Computed values

Formula; Case; Functional; Remark; Result
tin–lead neutral-atom pair in isolation; lowest electronic state found, relative to the separated-atom limit; scalar-relativistic Hartree-Fock; not checked against measurements; "interaction energy (0.4 Å apart) 8885.7 eV; interaction energy (0.45 Å apart) 6238.4 eV; interaction energy (0.5 Å apart) 4538.5 eV; interaction energy (0.6 Å apart) 2570.2 eV; interaction energy (0.7 Å apart) 1500.4 eV; interaction energy (0.8 Å apart) 905.8 eV"
lithium–molybdenum neutral-atom pair in isolation; lowest electronic state found, relative to the separated-atom limit; scalar-relativistic Hartree-Fock; not checked against measurements; "interaction energy (0.1 Å apart) 8643.0 eV; interaction energy (0.125 Å apart) 5967.8 eV; interaction energy (0.15 Å apart) 4318.1 eV; interaction energy (0.2 Å apart) 2519.6 eV; interaction energy (0.25 Å apart) 1637.9 eV; interaction energy (0.3 Å apart) 1130.5 eV"
yttrium–iodine neutral-atom pair in isolation; lowest electronic state found, relative to the separated-atom limit; scalar-relativistic PBE0; not checked against measurements; "interaction energy (0.8 Å apart) 616.4 eV; interaction energy (0.9 Å apart) 391.8 eV; interaction energy (1 Å apart) 260.8 eV; interaction energy (1.1 Å apart) 178.8 eV; interaction energy (1.2 Å apart) 124.0 eV; interaction energy (1.3 Å apart) 86.39 eV"
calcium–cadmium neutral-atom pair in isolation; lowest electronic state found, relative to the separated-atom limit; scalar-relativistic r2SCAN; not checked against measurements; "interaction energy (0.25 Å apart) 9945.9 eV; interaction energy (0.3 Å apart) 6605.0 eV; interaction energy (0.35 Å apart) 4446.2 eV; interaction energy (0.4 Å apart) 3117.9 eV; interaction energy (0.45 Å apart) 2259.0 eV; interaction energy (0.5 Å apart) 1680.4 eV"
technetium–cadmium neutral-atom pair in isolation; lowest electronic state found, relative to the separated-atom limit; scalar-relativistic ωB97M-V; not checked against measurements; "interaction energy (0.35 Å apart) 8225.3 eV; interaction energy (0.4 Å apart) 5637.1 eV; interaction energy (0.45 Å apart) 4019.5 eV; interaction energy (0.5 Å apart) 2969.9 eV; interaction energy (0.6 Å apart) 1702.9 eV; interaction energy (0.7 Å apart) 991.3 eV"
zinc–platinum neutral-atom pair in isolation; lowest electronic state found, relative to the separated-atom limit; scalar-relativistic CCSD(T); "not checked against measurements; lacks spin-orbit coupling, which matters here"; "interaction energy (1 Å apart) 176.0 eV; interaction energy (1.1 Å apart) 110.6 eV; interaction energy (1.2 Å apart) 69.86 eV; interaction energy (1.3 Å apart) 43.75 eV; interaction energy (1.4 Å apart) 26.93 eV; interaction energy (1.5 Å apart) 16.06 eV"
an isolated pair of neutral Te and Hf atoms; lowest electronic state found, relative to the separate atoms; scalar-relativistic MP2; "not checked against measurements; lacks spin-orbit coupling, which matters here"; "interaction energy (1.1 Å apart) 188.6 eV; interaction energy (1.2 Å apart) 124.3 eV; interaction energy (1.3 Å apart) 82.09 eV; interaction energy (1.4 Å apart) 54.54 eV; interaction energy (1.5 Å apart) 36.34 eV; interaction energy (1.6 Å apart) 23.37 eV"
krypton–antimony neutral-atom pair in isolation; lowest electronic state found, relative to the separated-atom limit; scalar-relativistic MP2; not checked against measurements; "interaction energy (2.6 Å apart) 1.668 eV; interaction energy (2.8 Å apart) 0.937 eV; interaction energy (3 Å apart) 0.514 eV; interaction energy (3.25 Å apart) 0.228 eV; interaction energy (3.5 Å apart) 0.090 eV; interaction energy (3.75 Å apart) 0.025 eV"
an isolated pair of neutral Sc and I atoms; lowest electronic state found, relative to the separate atoms; scalar-relativistic CCSD(T); "not checked against measurements; less sure, as one determinant describes the pair poorly"; "interaction energy (0.45 Å apart) 2532.7 eV; interaction energy (2.4 Å apart) -2.920 eV"
sodium–rhodium neutral-atom pair in isolation; lowest electronic state found, relative to the separated-atom limit; scalar-relativistic PBE0; not checked against measurements; "interaction energy (0.5 Å apart) 967.4 eV; interaction energy (0.6 Å apart) 538.1 eV; interaction energy (0.7 Å apart) 319.7 eV; interaction energy (0.8 Å apart) 199.6 eV; interaction energy (0.9 Å apart) 127.2 eV; interaction energy (1 Å apart) 80.99 eV"
tin–iridium neutral-atom pair in isolation; lowest electronic state found, relative to the separated-atom limit; scalar-relativistic CCSD(T); "not checked against measurements; lacks spin-orbit coupling, which matters here"; "interaction energy (1.1 Å apart) 196.3 eV; interaction energy (1.2 Å apart) 126.7 eV; interaction energy (1.3 Å apart) 81.79 eV; interaction energy (1.4 Å apart) 51.69 eV; interaction energy (1.5 Å apart) 31.99 eV; interaction energy (1.6 Å apart) 19.13 eV"
boron–bromine neutral-atom pair in isolation; lowest electronic state found, relative to the separated-atom limit; scalar-relativistic r2SCAN; not checked against measurements; "interaction energy (0.4 Å apart) 755.9 eV; interaction energy (0.45 Å apart) 545.6 eV; interaction energy (0.5 Å apart) 401.6 eV; interaction energy (0.6 Å apart) 231.6 eV; interaction energy (0.7 Å apart) 143.3 eV; interaction energy (0.8 Å apart) 91.58 eV"
an isolated pair of neutral C and Cl atoms; lowest electronic state found, relative to the separate atoms; scalar-relativistic LDA; not checked against measurements; "interaction energy (0.1 Å apart) 7729.6 eV; interaction energy (0.125 Å apart) 5437.4 eV; interaction energy (0.15 Å apart) 4029.7 eV; interaction energy (0.2 Å apart) 2440.1 eV; interaction energy (0.25 Å apart) 1577.7 eV; interaction energy (0.3 Å apart) 1056.0 eV"
nickel–rhenium neutral-atom pair in isolation; lowest electronic state found, relative to the separated-atom limit; scalar-relativistic MP2; "not checked against measurements; lacks spin-orbit coupling, which matters here; far from CCSD(T), as second order isn't enough"; "interaction energy (1.4 Å apart) 16.22 eV; interaction energy (1.5 Å apart) 8.767 eV; interaction energy (1.6 Å apart) 4.064 eV"
an isolated pair of neutral Br and W atoms; lowest electronic state found, relative to the separate atoms; scalar-relativistic r2SCAN; not checked against measurements; "interaction energy (0.8 Å apart) 530.2 eV; interaction energy (0.9 Å apart) 328.0 eV; interaction energy (1 Å apart) 207.3 eV"
beryllium–magnesium neutral-atom pair in isolation; lowest electronic state found, relative to the separated-atom limit; scalar-relativistic MP2; "not checked against measurements; less sure, as one determinant describes the pair poorly"; "interaction energy (1.4 Å apart) 7.997 eV; interaction energy (2.4 Å apart) 0.606 eV; interaction energy (2.6 Å apart) 0.431 eV"
free pair of neutral potassium atoms; lowest electronic state found, relative to the separated-atom limit; scalar-relativistic Hartree-Fock; not checked against measurements; "interaction energy (1.1 Å apart) 75.48 eV; interaction energy (1.2 Å apart) 55.94 eV; interaction energy (1.3 Å apart) 41.38 eV; interaction energy (1.4 Å apart) 30.76 eV; interaction energy (1.5 Å apart) 22.81 eV; interaction energy (1.6 Å apart) 16.85 eV"
strontium–yttrium neutral-atom pair in isolation; lowest electronic state found, relative to the separated-atom limit; scalar-relativistic PBE0; not checked against measurements; "interaction energy (1.3 Å apart) 65.59 eV; interaction energy (1.4 Å apart) 45.48 eV; interaction energy (1.5 Å apart) 31.62 eV; interaction energy (1.6 Å apart) 22.00 eV; interaction energy (1.8 Å apart) 10.72 eV; interaction energy (2 Å apart) 5.376 eV"
xenon–tantalum neutral-atom pair in isolation; lowest electronic state found, relative to the separated-atom limit; scalar-relativistic r2SCAN; "not checked against measurements; lacks spin-orbit coupling, which matters here"; "interaction energy (3.25 Å apart) 0.043 eV; interaction energy (3.5 Å apart) 0.008 eV"
strontium–ruthenium neutral-atom pair in isolation; lowest electronic state found, relative to the separated-atom limit; scalar-relativistic MP2; not checked against measurements; "interaction energy (0.45 Å apart) 3432.1 eV; interaction energy (0.5 Å apart) 2455.7 eV; interaction energy (0.6 Å apart) 1366.8 eV; interaction energy (0.7 Å apart) 819.1 eV; interaction energy (0.8 Å apart) 503.3 eV; interaction energy (0.9 Å apart) 306.3 eV"
free pair of neutral sulfur atoms; lowest electronic state found, relative to the separated-atom limit; scalar-relativistic LDA; not checked against measurements; "interaction energy (1 Å apart) 67.46 eV; interaction energy (1.1 Å apart) 40.53 eV; interaction energy (1.2 Å apart) 22.43 eV; interaction energy (1.3 Å apart) 10.74 eV; interaction energy (1.4 Å apart) 3.412 eV; interaction energy (1.5 Å apart) -1.053 eV"
calcium–chromium neutral-atom pair in isolation; lowest electronic state found, relative to the separated-atom limit; scalar-relativistic CCSD(T); not checked against measurements; "interaction energy (2 Å apart) 2.417 eV; interaction energy (2.2 Å apart) 1.180 eV; interaction energy (2.4 Å apart) 0.395 eV; interaction energy (2.6 Å apart) -0.069 eV"
neon–tantalum neutral-atom pair in isolation; lowest electronic state found, relative to the separated-atom limit; scalar-relativistic LDA; "not checked against measurements; lacks spin-orbit coupling, which matters here"; "interaction energy (2.4 Å apart) 0.102 eV; interaction energy (2.6 Å apart) 0.026 eV; interaction energy (2.8 Å apart) -0.013 eV; interaction energy (3 Å apart) -0.032 eV"
titanium–arsenic neutral-atom pair in isolation; lowest electronic state found, relative to the separated-atom limit; scalar-relativistic PBE0; not checked against measurements; "interaction energy (0.25 Å apart) 7864.2 eV; interaction energy (0.3 Å apart) 5110.6 eV; interaction energy (0.35 Å apart) 3516.9 eV; interaction energy (0.4 Å apart) 2505.9 eV; interaction energy (0.45 Å apart) 1749.5 eV; interaction energy (0.5 Å apart) 1246.6 eV"